First-principles data

compound & space group & case & functional & computed smallest direct gap [eV] \\
\hline
In4Al3Sb7 & R3m & R3m order with 29% unlike pairs & HSE06 hybrid DFT & 0.940 \\